Computed values

PuRhIn (P-62m) was studied in optB88-vdW (remark: not the ground state), where its magnetic moment per atom equals 1.72 Bohr magnetons per atom. Ca2 P4 Si1 Sn1 (I$\bar{4}$) (using the Cd$_{2}$SnSiP$_{4}$ cell parameters) was studied in SCAN0, where its calculated E$_{g}$ (direct) equals 3.335 eV.